revPBE run on NaAgBi2Cl8, nanosheet (remark: doubtful: it includes the strain energy of another functional's geometry) finished: energy of mixing from AgBiCl4 and NaBiCl4 as such sheets = -1.066 meV/atom